Calculated properties

SiGe in Cmc21, #36 was studied in Tersoff (force field), where its mixing enthalpy (reference states: Si and Ge, both in space group P63/mmc) equals 8.960 meV per atom.